Computed values

With LDA (VWN), we obtain for Sc3RuRh2Ga3 in P-62m a density of electronic states g(E) within roughly 0.2 eV on either side of the Fermi level of 0.773 states/eV per atom.
With r2SCAN, we obtain for SrAgLiSi2 in I-4m2 a ρ × λ parallel to the c axis of 13.24 10⁻¹⁶ Ω m².
With PET-OMat-S (machine-learned potential), we obtain for PbCd2Te3 in Cc (remark: doubtful: it relaxed to a cell whose proportions differ from the given one's by over 8%) a volume per atom of 40 Å^3/atom.
With r2SCAN+D3(BJ), we obtain for AuAgCu2 in I4/mmm a volume per atom of 14 Å^3/atom.
Calculations on NbMo2C in Cmcm (on the lattice of NbV2C) with PET-MAD-S 1.6 (machine-learned potential) (remark: without LO-TO splitting) yield a top zone-centre optical mode of 621 cm-1.
With rVV10, we obtain for 1T-SiTe2 in P-3m1 (+2.4% biaxial strain in the (0001) plane) a computed band gap of 0.0 eV.
Calculations on Sn2S3Te in P-3m1 (+0.5% biaxial strain in the (0001) plane) with r2SCAN+D3(BJ) yield a volume per atom of 26 Å^3/atom.
With PBEsol, we obtain for In4NP2As in P-4m2 a second-order elastic constant C44 of 39.57 GPa, a polycrystalline Poisson's ratio ν (Hill average) of 0.317, a HV (empirical estimate) of 4.668 GPa, a polycrystalline longitudinal elastic wave velocity vl of 4.591 km/s, an isotropic aggregate VS of 2.376 km/s and an elastic Debye temperature θD of 277.9 K.